ZrSn$_{3}$S$_{5}$Te$_{3}$ in P3m1, 1.5 GPa | r2SCAN+D3(BJ) | volume change -4.492 %